Computed values

Ag$_{2}$SiP$_{2}$ (I$\bar{4}$2d) / r2SCAN meta-GGA / negative of the reaction energy for O$_{2}$ uptake: 8.63 eV per molecule / first-step gravimetric O$_{2}$ capacity: 10.5 %
Sn$_{2}$SeS$_{3}$ (Pm) / r2SCAN+rVV10 (remark: the crystal is unstable) / negative of the reaction energy for O$_{2}$ uptake: 4.61 eV per molecule
delafossite copper tantalum nitride / r2SCAN meta-GGA (remark: the crystal is unstable) / negative of the reaction energy for O$_{2}$ uptake: 7.47 eV per molecule
mercury telluride (Pnma) / r2SCAN+rVV10 (remark: the crystal is unstable) / negative of the reaction energy for O$_{2}$ uptake: 3.18 eV per molecule